{"formula": "MgZnSe2", "sg": "P63mc", "xc": "PBE", "cell parameter a [Å]": 4.144, "c lattice constant [Å]": 13.59, "mass per unit volume [g/cm³]": 4.070, "average distance from each atom to its closest neighbor [Å]": 2.512, "min. internuclear distance [Å]": 2.484}